We ran MS2 on orthorhombic CdZn9 (space group Amm2) (remark: doubtful: the k-mesh, or the interpolation on it, may be too coarse) and found that its DOS within ~0.2 eV of EF is 0.240 states/eV per atom.

We ran r²SCAN on InAl2PAs2 (space group I-4m2) (at 0.5 GPa) (remark: doubtful) and found that its effective mass of electrons is 0.34 m0.

We ran PBE+U on orthorhombic Rb2CoC2O6 (space group Fdd2) and found that its maximum local spin moment is 2.700 μB.

We ran SevenNet-l3i5 (machine-learned potential) on orthorhombic GeZnO2 (space group Pmc21) (remark: doubtful: it relaxed to a cell whose proportions differ from the given one's by over 8%) and found that its mean atomic volume is 17.6 Å^3/atom.

As measured, SnO2 (rutile, P42/mnm) at ambient pressure has a band gap of 3.54 eV (298 K, direct). When hexagonal SnO2 (space group P6222) (at 6 GPa) is calculated with PBE0@PBE, the calculated minimum direct band gap is 4.209 eV.

When orthorhombic FeGe2 (space group Fmmm) (+2% biaxial strain in the (001) plane, other dimensions held) is calculated with CHGNet 0.3.0 (machine-learned potential), the ΔE vs. the undeformed cell is 6.212 meV/atom and the average of the two in-plane principal stresses (tension taken as positive) is 3.349 GPa.

When trigonal CuCd2ZnO4 (space group P3m1) is calculated with GGA-PBE, the mean atomic volume is 14.4 Å^3/atom.

We ran HSE on rhombohedral HfGeO4 (space group R-3m) (on the lattice of HfTiO4) and found that its calculated E_gap is 2.90 eV.

We ran GGA-PBEsol on IrCo3 (space group Pm-3m) (remark: doubtful) and found that its lowest optical phonon frequency at Γ (imaginary shown as negative) is 144.1 cm⁻¹.

When trigonal Pb2CGe (space group P3m1) is calculated with LDA (remark: without LO-TO splitting), the highest-frequency Γ mode without LO–TO splitting is 480 cm⁻¹.

We ran HSE on hexagonal Y2MnFeO6 (space group P-6m2) (remark: not the ground state) and found that its net spin moment is 0.90 μB/atom.

We ran PET-OMat-S (machine-learned potential) on cubic ScP (space group Fm-3m) and found that its G_VRH is 59.37 GPa, its polycrystalline Young's modulus (Hill) is 146.4 GPa, its C11 is 207.6 GPa, its C12 is 33.13 GPa and its C44 is 45.69 GPa.

We ran GGA-PBE on monoclinic PtCoGeSi (space group P21) and found that its ΔEf is -0.29 eV atom⁻¹.

We ran GGA-PBE on orthorhombic GeSnO3 (space group Amm2) and found that its reciprocal of the direction-averaged inverse hole effective mass is 1.753 m0.

When hexagonal TaWMoP3 (space group P-6m2) (P-6m2 order with 0% unlike pairs) is calculated with GGA-PBE (remark: doubtful: it includes the strain energy of another functional's geometry), the ΔEf is -0.67 eV atom⁻¹.

When monoclinic HfZrO4 (space group Pc) is calculated with GGA-PBEsol, the calculated E_gap is 3.96 eV.